At the DFT-r2SCAN level, a (111) thin film of ThPb<sub>3</sub> (t ≈ 11 Å, outermost Pb atoms replaced with Sn) shows an electronic DOS in a window of about ±0.2 eV centered on the Fermi energy of 0.767 states/eV per atom.